Relaxed structures from a DFT study of Al(CH3)2Cl adsorbed on Al-terminated RuAl(100) precovered with 13.0 F per nm²

They can include metastable forms and reference structures, such as a clean host or a free molecule. Learned potentials proposed many of the starting structures, and made any amorphous part.

A slab (Al49C2ClF14H6Ru36), relaxed in rev-vdW-DF2 with the first 48 atoms held:
108
Lattice="10.7907 0 0 -4.1503 9.9606 0 0 0 27.5" pbc="T T F"
Al 0 0 6
Al 4.15 0.83 6
Al 8.3 1.66 6
Al 1.66 2.49 6
Al 5.81 3.32 6
Al -0.83 4.15 6
Al 3.32 4.98 6
Al 7.471 5.81 6
Al 0.83 6.64 6
Al 4.98 7.471 6
Al -1.66 8.3 6
Al 2.49 9.131 6
Ru 2.075 0.415 7.496
Ru 6.225 1.245 7.496
Ru -0.415 2.075 7.496
Ru 3.735 2.905 7.496
Ru 7.886 3.735 7.496
Ru 1.245 4.565 7.496
Ru 5.395 5.395 7.496
Ru -1.245 6.225 7.496
Ru 2.905 7.056 7.496
Ru 7.055 7.886 7.496
Ru 0.415 8.716 7.496
Ru 4.565 9.546 7.496
Al 0 0 8.993
Al 4.15 0.83 8.993
Al 8.3 1.66 8.993
Al 1.66 2.49 8.993
Al 5.81 3.32 8.993
Al -0.83 4.15 8.993
Al 3.32 4.98 8.993
Al 7.471 5.81 8.993
Al 0.83 6.64 8.993
Al 4.98 7.471 8.993
Al -1.66 8.3 8.993
Al 2.49 9.131 8.993
Ru 2.075 0.415 10.489
Ru 6.225 1.245 10.489
Ru -0.415 2.075 10.489
Ru 3.735 2.905 10.489
Ru 7.886 3.735 10.489
Ru 1.245 4.565 10.489
Ru 5.395 5.395 10.489
Ru -1.245 6.225 10.489
Ru 2.905 7.056 10.489
Ru 7.055 7.886 10.489
Ru 0.415 8.716 10.489
Ru 4.565 9.546 10.489
Al 4.141 0.819 11.94
Al 1.664 2.492 11.944
Al 7.478 5.823 11.94
Al 4.98 7.466 11.944
Al 10.781 0.006 12.012
Al 8.301 1.66 12.025
Al 5.825 3.311 12.008
Al -0.837 4.142 11.957
Al 3.365 4.95 12.015
Al 0.826 6.643 11.978
Al -1.708 8.332 12.021
Al 2.495 9.14 11.957
Ru 1.238 4.545 13.424
Ru -1.264 6.21 13.434
Ru 2.921 7.069 13.423
Ru 0.421 8.739 13.433
Ru 2.087 0.511 13.518
Ru 6.164 1.18 13.511
Ru -0.36 2.141 13.516
Ru 3.727 2.807 13.495
Ru 7.922 3.817 13.512
Ru 5.483 5.441 13.495
Ru 6.971 7.837 13.519
Ru 4.526 9.47 13.515
Al 8.294 1.664 14.811
Al -0.001 0 14.871
Al 5.809 3.321 14.892
Al 3.358 4.955 14.932
Al 0.83 6.64 14.929
Al -1.687 8.318 14.944
Al -0.768 4.26 15.243
Al 2.414 9.03 15.239
Al 4.059 0.689 15.337
Al 1.773 2.628 15.309
Al 7.567 5.947 15.34
Al 4.897 7.312 15.308
F 0.123 5.574 16.236
F 1.543 7.704 16.235
F 5.629 0.315 16.303
F 0.194 3.009 16.273
F 2.49 4.06 16.256
F 8.516 4.643 16.308
F 3.85 6.1 16.256
F -2.192 7.182 16.279
F 3.938 8.623 16.271
F -0.832 9.222 16.278
F 2.921 1.67 16.419
F 6.223 6.621 16.42
F 8.333 1.635 16.617
F 5.755 3.357 16.58
Cl -4.092 9.921 17.179
Al 9.034 1.148 18.255
H 2.701 9.839 18.693
H 0.044 2.923 18.84
H 9.205 3.619 18.866
H 4.075 8.747 18.937
C -1 2.72 19.118
C 3.729 9.78 19.086
H 7.823 -0.001 20.171
H -1.04 2.603 20.212

A slab (Al49C2ClF14H6Ru36), relaxed in rev-vdW-DF2 with the first 48 atoms held:
108
Lattice="10.7907 0 0 -4.1503 9.9606 0 0 0 27.5" pbc="T T F"
Al 0 0 6
Al 4.15 0.83 6
Al 8.3 1.66 6
Al 1.66 2.49 6
Al 5.81 3.32 6
Al -0.83 4.15 6
Al 3.32 4.98 6
Al 7.471 5.81 6
Al 0.83 6.64 6
Al 4.98 7.471 6
Al -1.66 8.3 6
Al 2.49 9.131 6
Ru 2.075 0.415 7.496
Ru 6.225 1.245 7.496
Ru -0.415 2.075 7.496
Ru 3.735 2.905 7.496
Ru 7.886 3.735 7.496
Ru 1.245 4.565 7.496
Ru 5.395 5.395 7.496
Ru -1.245 6.225 7.496
Ru 2.905 7.056 7.496
Ru 7.055 7.886 7.496
Ru 0.415 8.716 7.496
Ru 4.565 9.546 7.496
Al 0 0 8.993
Al 4.15 0.83 8.993
Al 8.3 1.66 8.993
Al 1.66 2.49 8.993
Al 5.81 3.32 8.993
Al -0.83 4.15 8.993
Al 3.32 4.98 8.993
Al 7.471 5.81 8.993
Al 0.83 6.64 8.993
Al 4.98 7.471 8.993
Al -1.66 8.3 8.993
Al 2.49 9.131 8.993
Ru 2.075 0.415 10.489
Ru 6.225 1.245 10.489
Ru -0.415 2.075 10.489
Ru 3.735 2.905 10.489
Ru 7.886 3.735 10.489
Ru 1.245 4.565 10.489
Ru 5.395 5.395 10.489
Ru -1.245 6.225 10.489
Ru 2.905 7.056 10.489
Ru 7.055 7.886 10.489
Ru 0.415 8.716 10.489
Ru 4.565 9.546 10.489
Al 10.787 0 11.91
Al 3.318 4.984 11.91
Al 4.986 7.467 11.948
Al 4.105 0.86 12.004
Al 8.306 1.605 11.992
Al 1.657 2.492 11.951
Al 5.763 3.309 11.99
Al -0.791 4.124 11.999
Al 7.431 5.837 12.004
Al 0.883 6.656 11.992
Al -1.668 8.349 11.99
Al 2.535 9.101 12.009
Ru 7.874 3.709 13.395
Ru -1.225 6.246 13.394
Ru 1.936 0.476 13.547
Ru 6.214 1.231 13.464
Ru -0.38 1.993 13.482
Ru 3.626 3.01 13.547
Ru 1.334 4.564 13.483
Ru 5.298 5.399 13.489
Ru 7.015 7.974 13.489
Ru 0.424 8.732 13.464
Ru 3.025 6.966 13.555
Ru 4.694 9.47 13.555
Al 4.112 0.856 14.82
Al -0.91 4.204 14.911
Al 7.564 5.748 14.911
Al 2.506 9.12 14.858
Al 8.232 1.668 14.994
Al 5.871 3.261 14.99
Al 0.797 6.701 14.994
Al -1.582 8.268 14.99
Al 1.467 2.619 15.332
Al 5.199 7.325 15.351
Al 3.337 4.962 15.664
Al -4.125 9.952 15.663
F 7.083 2.498 16.23
F -2.064 4.973 16.167
F -0.411 7.443 16.229
F 9.366 1.125 16.3
F 0.072 3.549 16.256
F 4.936 4.051 16.321
F 1.733 5.863 16.301
F 6.597 6.392 16.269
F -2.67 8.826 16.322
F 1.077 1.261 16.514
F 2.57 3.501 16.514
F 4.103 6.418 16.515
F 5.615 8.685 16.515
F 4.108 0.86 16.635
Cl 2.477 9.144 17.183
Al 4.847 0.369 18.253
H 6.461 2.374 18.571
H -0.538 8.069 18.568
C 5.597 1.95 19.099
C -0.469 9.026 19.102
H 4.831 2.741 19.166
H -1.491 9.432 19.186
H 5.91 1.718 20.129
H -0.122 8.817 20.127

A slab (Al49C2ClF14H6Ru36), relaxed in rev-vdW-DF2 with the first 48 atoms held:
108
Lattice="10.7907 0 0 -4.1503 9.9606 0 0 0 27.5" pbc="T T F"
Al 0 0 6
Al 4.15 0.83 6
Al 8.3 1.66 6
Al 1.66 2.49 6
Al 5.81 3.32 6
Al -0.83 4.15 6
Al 3.32 4.98 6
Al 7.471 5.81 6
Al 0.83 6.64 6
Al 4.98 7.471 6
Al -1.66 8.3 6
Al 2.49 9.131 6
Ru 2.075 0.415 7.496
Ru 6.225 1.245 7.496
Ru -0.415 2.075 7.496
Ru 3.735 2.905 7.496
Ru 7.886 3.735 7.496
Ru 1.245 4.565 7.496
Ru 5.395 5.395 7.496
Ru -1.245 6.225 7.496
Ru 2.905 7.056 7.496
Ru 7.055 7.886 7.496
Ru 0.415 8.716 7.496
Ru 4.565 9.546 7.496
Al 0 0 8.993
Al 4.15 0.83 8.993
Al 8.3 1.66 8.993
Al 1.66 2.49 8.993
Al 5.81 3.32 8.993
Al -0.83 4.15 8.993
Al 3.32 4.98 8.993
Al 7.471 5.81 8.993
Al 0.83 6.64 8.993
Al 4.98 7.471 8.993
Al -1.66 8.3 8.993
Al 2.49 9.131 8.993
Ru 2.075 0.415 10.489
Ru 6.225 1.245 10.489
Ru -0.415 2.075 10.489
Ru 3.735 2.905 10.489
Ru 7.886 3.735 10.489
Ru 1.245 4.565 10.489
Ru 5.395 5.395 10.489
Ru -1.245 6.225 10.489
Ru 2.905 7.056 10.489
Ru 7.055 7.886 10.489
Ru 0.415 8.716 10.489
Ru 4.565 9.546 10.489
Al 10.787 0 11.911
Al 3.318 4.984 11.91
Al 4.985 7.467 11.948
Al 4.104 0.861 12.004
Al 8.307 1.606 11.992
Al 1.657 2.492 11.952
Al 5.763 3.309 11.989
Al -0.791 4.124 11.999
Al 7.431 5.837 12.004
Al 0.883 6.656 11.992
Al -1.668 8.349 11.99
Al 2.535 9.1 12.009
Ru 7.874 3.709 13.395
Ru -1.225 6.246 13.395
Ru 1.936 0.476 13.548
Ru 6.213 1.23 13.464
Ru -0.38 1.993 13.482
Ru 3.626 3.011 13.546
Ru 1.334 4.565 13.482
Ru 5.299 5.399 13.488
Ru 7.015 7.974 13.489
Ru 0.423 8.732 13.464
Ru 3.024 6.965 13.554
Ru 4.694 9.47 13.555
Al 4.112 0.857 14.82
Al -0.91 4.204 14.912
Al 7.564 5.748 14.911
Al 2.506 9.119 14.857
Al 8.231 1.668 14.994
Al 5.871 3.261 14.99
Al 0.795 6.702 14.995
Al -1.582 8.269 14.991
Al 1.467 2.618 15.333
Al 5.199 7.325 15.351
Al 3.336 4.962 15.661
Al -4.125 9.952 15.664
F 7.08 2.495 16.23
F -2.064 4.973 16.167
F -0.413 7.443 16.23
F 9.365 1.126 16.3
F 0.072 3.548 16.256
F 4.936 4.052 16.32
F 1.732 5.863 16.299
F 6.596 6.393 16.269
F -2.671 8.826 16.323
F 1.077 1.261 16.515
F 2.57 3.502 16.514
F 4.101 6.418 16.514
F 5.613 8.686 16.515
F 4.115 0.869 16.635
Cl 2.47 9.132 17.181
Al 4.862 0.389 18.253
H -0.62 8.144 18.547
H 6.603 2.271 18.64
H 4.958 2.825 18.991
C 5.644 1.966 19.079
C -0.469 9.07 19.117
H -1.46 9.525 19.279
H -0.076 8.796 20.109
H 5.805 1.79 20.154

A slab (Al49C2ClF14H6Ru36), relaxed in rev-vdW-DF2 with the first 48 atoms held:
108
Lattice="10.7907 0 0 -4.1503 9.9606 0 0 0 27.5" pbc="T T F"
Al 0 0 6
Al 4.15 0.83 6
Al 8.3 1.66 6
Al 1.66 2.49 6
Al 5.81 3.32 6
Al -0.83 4.15 6
Al 3.32 4.98 6
Al 7.471 5.81 6
Al 0.83 6.64 6
Al 4.98 7.471 6
Al -1.66 8.3 6
Al 2.49 9.131 6
Ru 2.075 0.415 7.496
Ru 6.225 1.245 7.496
Ru -0.415 2.075 7.496
Ru 3.735 2.905 7.496
Ru 7.886 3.735 7.496
Ru 1.245 4.565 7.496
Ru 5.395 5.395 7.496
Ru -1.245 6.225 7.496
Ru 2.905 7.056 7.496
Ru 7.055 7.886 7.496
Ru 0.415 8.716 7.496
Ru 4.565 9.546 7.496
Al 0 0 8.993
Al 4.15 0.83 8.993
Al 8.3 1.66 8.993
Al 1.66 2.49 8.993
Al 5.81 3.32 8.993
Al -0.83 4.15 8.993
Al 3.32 4.98 8.993
Al 7.471 5.81 8.993
Al 0.83 6.64 8.993
Al 4.98 7.471 8.993
Al -1.66 8.3 8.993
Al 2.49 9.131 8.993
Ru 2.075 0.415 10.489
Ru 6.225 1.245 10.489
Ru -0.415 2.075 10.489
Ru 3.735 2.905 10.489
Ru 7.886 3.735 10.489
Ru 1.245 4.565 10.489
Ru 5.395 5.395 10.489
Ru -1.245 6.225 10.489
Ru 2.905 7.056 10.489
Ru 7.055 7.886 10.489
Ru 0.415 8.716 10.489
Ru 4.565 9.546 10.489
Al 4.161 0.816 11.907
Al 1.647 2.507 11.94
Al 7.487 5.806 11.907
Al 4.959 7.476 11.94
Al 8.296 1.663 12.019
Al 5.805 3.324 11.995
Al -0.837 4.134 11.972
Al 3.36 4.954 12.021
Al 0.798 6.662 12
Al -1.694 8.323 12.029
Al 2.502 9.143 11.972
Al -4.118 9.939 12.007
Ru 1.233 4.561 13.447
Ru 2.905 7.068 13.447
Ru 2.172 0.548 13.534
Ru 6.15 1.227 13.499
Ru -0.36 2.07 13.493
Ru 3.706 2.773 13.485
Ru 7.873 3.812 13.499
Ru 5.506 5.473 13.485
Ru -1.32 6.197 13.475
Ru 6.97 7.745 13.534
Ru 0.412 8.795 13.474
Ru 4.591 9.496 13.493
Al 8.296 1.663 14.803
Al 0.814 6.651 14.845
Al 3.319 4.981 14.931
Al -4.118 9.939 14.86
Al 5.795 3.33 15.012
Al -0.797 4.116 15.03
Al -1.657 8.298 14.997
Al 2.534 9.113 15.03
Al 1.681 2.705 15.312
Al 4.79 7.369 15.312
Al 4.173 0.775 15.66
Al 7.53 5.81 15.66
F 0.201 3.179 16.314
F 2.584 4.011 16.274
F 3.931 6.033 16.274
F -2.216 7.184 16.341
F 3.783 8.552 16.314
F -0.843 9.243 16.341
F 2.619 1.576 16.397
F 5.05 2.281 16.352
F 6.477 4.422 16.352
F -1.851 4.76 16.371
F 6.193 6.936 16.397
F 1.534 9.838 16.371
F 0.815 6.651 16.531
F 8.289 1.668 16.623
Cl -4.128 9.945 17.169
Al 9.027 1.175 18.252
H -1.461 3.669 18.771
H 2.693 9.889 18.761
H 0.094 2.845 18.926
H 4.056 8.78 18.936
C -0.984 2.737 19.113
C 3.733 9.816 19.113
H 7.877 0.024 20.201
H 9.66 2.672 20.203

A slab (Al49C2ClF14H6Ru36), relaxed in rev-vdW-DF2 with the first 48 atoms held:
108
Lattice="10.7907 0 0 -4.1503 9.9606 0 0 0 27.5" pbc="T T F"
Al 0 0 6
Al 4.15 0.83 6
Al 8.3 1.66 6
Al 1.66 2.49 6
Al 5.81 3.32 6
Al -0.83 4.15 6
Al 3.32 4.98 6
Al 7.471 5.81 6
Al 0.83 6.64 6
Al 4.98 7.471 6
Al -1.66 8.3 6
Al 2.49 9.131 6
Ru 2.075 0.415 7.496
Ru 6.225 1.245 7.496
Ru -0.415 2.075 7.496
Ru 3.735 2.905 7.496
Ru 7.886 3.735 7.496
Ru 1.245 4.565 7.496
Ru 5.395 5.395 7.496
Ru -1.245 6.225 7.496
Ru 2.905 7.056 7.496
Ru 7.055 7.886 7.496
Ru 0.415 8.716 7.496
Ru 4.565 9.546 7.496
Al 0 0 8.993
Al 4.15 0.83 8.993
Al 8.3 1.66 8.993
Al 1.66 2.49 8.993
Al 5.81 3.32 8.993
Al -0.83 4.15 8.993
Al 3.32 4.98 8.993
Al 7.471 5.81 8.993
Al 0.83 6.64 8.993
Al 4.98 7.471 8.993
Al -1.66 8.3 8.993
Al 2.49 9.131 8.993
Ru 2.075 0.415 10.489
Ru 6.225 1.245 10.489
Ru -0.415 2.075 10.489
Ru 3.735 2.905 10.489
Ru 7.886 3.735 10.489
Ru 1.245 4.565 10.489
Ru 5.395 5.395 10.489
Ru -1.245 6.225 10.489
Ru 2.905 7.056 10.489
Ru 7.055 7.886 10.489
Ru 0.415 8.716 10.489
Ru 4.565 9.546 10.489
Al 5.822 3.254 11.909
Al 7.479 5.815 11.894
Al 4.137 0.843 11.987
Al 8.294 1.649 12.045
Al 1.707 2.536 11.977
Al -0.853 4.174 12.001
Al 3.34 4.986 11.98
Al 0.779 6.67 11.989
Al 4.999 7.411 11.993
Al -1.646 8.34 11.978
Al 2.474 9.151 11.982
Al 6.619 9.927 11.981
Ru -0.346 2.078 13.444
Ru 2.881 7.063 13.428
Ru 2.031 0.487 13.454
Ru 6.164 1.241 13.531
Ru 3.819 2.949 13.503
Ru 7.798 3.82 13.504
Ru 1.242 4.593 13.459
Ru 5.535 5.204 13.493
Ru -1.376 6.278 13.527
Ru 7.12 7.819 13.453
Ru 0.368 8.773 13.527
Ru 4.579 9.44 13.513
Al 0.785 6.648 14.823
Al 5.007 7.303 14.946
Al 2.494 9.124 14.893
Al 10.71 0.028 14.995
Al 8.418 1.556 14.969
Al -0.817 4.124 14.99
Al 3.354 5.08 14.966
Al -1.731 8.488 15.24
Al 3.967 0.972 15.253
Al 1.696 2.875 15.274
Al 6.061 3.048 15.407
Al 7.596 5.779 15.642
F 3.95 6.355 16.181
F 6.321 6.998 16.234
F -3.123 9.336 16.241
F 9.618 0.815 16.255
F 2.443 1.615 16.276
F 0.247 3.313 16.316
F 2.709 4.117 16.337
F -0.501 9.417 16.307
F 4.928 2.044 16.447
F 7.474 2.224 16.355
F 6.371 4.521 16.439
F -1.887 4.681 16.389
F -2.017 7.1 16.389
F 0.849 6.634 16.637
Cl 2.606 9.103 17.202
Al 1.371 7.343 18.263
H 3.636 6.134 18.626
H -1.091 7.585 18.913
H -0.346 9.19 18.855
H 2.267 5.098 19.061
C 2.646 6.133 19.099
C -0.17 8.145 19.144
H 2.774 6.394 20.161
H -0.035 8.115 20.237

A slab (Al49C2ClF14H6Ru36), relaxed in rev-vdW-DF2 with the first 48 atoms held:
108
Lattice="10.7907 0 0 -4.1503 9.9606 0 0 0 27.5" pbc="T T F"
Al 0 0 6
Al 4.15 0.83 6
Al 8.3 1.66 6
Al 1.66 2.49 6
Al 5.81 3.32 6
Al -0.83 4.15 6
Al 3.32 4.98 6
Al 7.471 5.81 6
Al 0.83 6.64 6
Al 4.98 7.471 6
Al -1.66 8.3 6
Al 2.49 9.131 6
Ru 2.075 0.415 7.496
Ru 6.225 1.245 7.496
Ru -0.415 2.075 7.496
Ru 3.735 2.905 7.496
Ru 7.886 3.735 7.496
Ru 1.245 4.565 7.496
Ru 5.395 5.395 7.496
Ru -1.245 6.225 7.496
Ru 2.905 7.056 7.496
Ru 7.055 7.886 7.496
Ru 0.415 8.716 7.496
Ru 4.565 9.546 7.496
Al 0 0 8.993
Al 4.15 0.83 8.993
Al 8.3 1.66 8.993
Al 1.66 2.49 8.993
Al 5.81 3.32 8.993
Al -0.83 4.15 8.993
Al 3.32 4.98 8.993
Al 7.471 5.81 8.993
Al 0.83 6.64 8.993
Al 4.98 7.471 8.993
Al -1.66 8.3 8.993
Al 2.49 9.131 8.993
Ru 2.075 0.415 10.489
Ru 6.225 1.245 10.489
Ru -0.415 2.075 10.489
Ru 3.735 2.905 10.489
Ru 7.886 3.735 10.489
Ru 1.245 4.565 10.489
Ru 5.395 5.395 10.489
Ru -1.245 6.225 10.489
Ru 2.905 7.056 10.489
Ru 7.055 7.886 10.489
Ru 0.415 8.716 10.489
Ru 4.565 9.546 10.489
Al -0.828 4.149 11.903
Al 2.487 9.132 11.914
Al 10.752 0.017 12.007
Al 4.131 0.843 11.968
Al 8.301 1.657 11.996
Al 1.671 2.483 11.965
Al 5.839 3.291 12.009
Al 3.29 5.01 12.007
Al 7.456 5.82 11.967
Al 0.833 6.641 11.996
Al 5.001 7.457 11.964
Al -1.622 8.285 12.009
Ru 2.05 0.42 13.472
Ru 6.217 1.134 13.501
Ru -0.407 2.182 13.491
Ru 3.721 2.926 13.472
Ru 7.98 3.78 13.478
Ru 1.149 4.516 13.491
Ru 5.402 5.388 13.477
Ru -1.25 6.121 13.478
Ru 2.922 7.163 13.487
Ru 7.065 7.883 13.477
Ru 0.514 8.766 13.501
Ru 4.472 9.489 13.487
Al 5.829 3.291 14.848
Al -1.625 8.294 14.848
Al 10.761 0.007 14.87
Al 3.303 5.005 14.87
Al 4.089 0.871 15
Al 8.281 1.63 15.021
Al 0.85 6.67 15.021
Al 1.763 2.422 15.086
Al 7.397 5.859 15.078
Al 5.054 7.422 15.088
Al -0.799 4.129 15.65
F 2.974 1.614 16.322
F 9.025 2.702 16.332
F 8.494 5.128 16.323
F 0.147 5.571 16.332
F 6.239 6.631 16.308
F 7.604 0.606 16.45
F 0.698 3.132 16.364
F 1.535 7.689 16.45
F 5.997 3.205 16.525
F 4.064 8.081 16.529
F -1.482 8.173 16.525
F 10.643 0.062 16.555
F 3.206 5.093 16.555
F 5.109 0.191 16.827
Al 2.585 9.067 16.819
Al 4.616 0.52 18.705
H 4.408 3.061 18.77
H -1.96 9.699 18.769
H 6.106 2.604 18.973
H -0.887 8.306 18.974
Cl 2.477 9.139 19.017
C 5.078 2.322 19.237
C -1.021 9.364 19.237
H 4.963 2.41 20.33
H -1.148 9.437 20.33

A slab (Al48F14Ru36), relaxed in rev-vdW-DF2 with the first 48 atoms held:
98
Lattice="10.7907 0 0 -4.1503 9.9606 0 0 0 27.5" pbc="T T F"
Al 0 0 6
Al 4.15 0.83 6
Al 8.3 1.66 6
Al 1.66 2.49 6
Al 5.81 3.32 6
Al -0.83 4.15 6
Al 3.32 4.98 6
Al 7.471 5.81 6
Al 0.83 6.64 6
Al 4.98 7.471 6
Al -1.66 8.3 6
Al 2.49 9.131 6
Ru 2.075 0.415 7.496
Ru 6.225 1.245 7.496
Ru -0.415 2.075 7.496
Ru 3.735 2.905 7.496
Ru 7.886 3.735 7.496
Ru 1.245 4.565 7.496
Ru 5.395 5.395 7.496
Ru -1.245 6.225 7.496
Ru 2.905 7.056 7.496
Ru 7.055 7.886 7.496
Ru 0.415 8.716 7.496
Ru 4.565 9.546 7.496
Al 0 0 8.993
Al 4.15 0.83 8.993
Al 8.3 1.66 8.993
Al 1.66 2.49 8.993
Al 5.81 3.32 8.993
Al -0.83 4.15 8.993
Al 3.32 4.98 8.993
Al 7.471 5.81 8.993
Al 0.83 6.64 8.993
Al 4.98 7.471 8.993
Al -1.66 8.3 8.993
Al 2.49 9.131 8.993
Ru 2.075 0.415 10.489
Ru 6.225 1.245 10.489
Ru -0.415 2.075 10.489
Ru 3.735 2.905 10.489
Ru 7.886 3.735 10.489
Ru 1.245 4.565 10.489
Ru 5.395 5.395 10.489
Ru -1.245 6.225 10.489
Ru 2.905 7.056 10.489
Ru 7.055 7.886 10.489
Ru 0.415 8.716 10.489
Ru 4.565 9.546 10.489
Al 1.65 2.497 11.93
Al 3.328 4.99 11.9
Al 6.634 9.95 11.9
Al 4.097 0.866 12.015
Al 8.314 1.621 11.99
Al 5.765 3.306 11.982
Al -0.785 4.12 12.019
Al 7.439 5.831 12
Al 0.871 6.643 11.99
Al 4.981 7.47 11.972
Al -1.665 8.348 11.982
Al 2.535 9.101 11.98
Ru 7.866 3.711 13.41
Ru -1.23 6.252 13.41
Ru 1.913 0.494 13.542
Ru 6.21 1.242 13.453
Ru -0.351 1.963 13.507
Ru 3.6 3.025 13.542
Ru 1.374 4.55 13.508
Ru 5.324 5.38 13.476
Ru 7.042 7.957 13.476
Ru 0.412 8.731 13.453
Ru 2.992 6.939 13.551
Ru 4.706 9.51 13.55
Al 2.528 9.106 14.683
Al 4.111 0.857 14.866
Al -0.921 4.211 14.92
Al 7.558 5.752 14.921
Al 8.215 1.697 15.02
Al 5.841 3.249 15.011
Al 0.763 6.705 15.02
Al -1.583 8.3 15.011
Al 5.164 7.348 15.3
Al 1.44 2.637 15.404
Al 10.755 0.022 15.692
Al 3.285 5.006 15.693
F 7.023 2.486 16.248
F 8.704 4.989 16.18
F 6.557 6.419 16.24
F -0.423 7.503 16.247
F 9.309 1.142 16.349
F 0.042 3.569 16.286
F 4.898 4.118 16.285
F -2.746 8.836 16.286
F 1.696 5.91 16.35
F 1.031 1.27 16.542
F 2.544 3.541 16.542
F 4.062 6.477 16.494
F 5.545 8.7 16.493
F 4.124 0.85 16.554
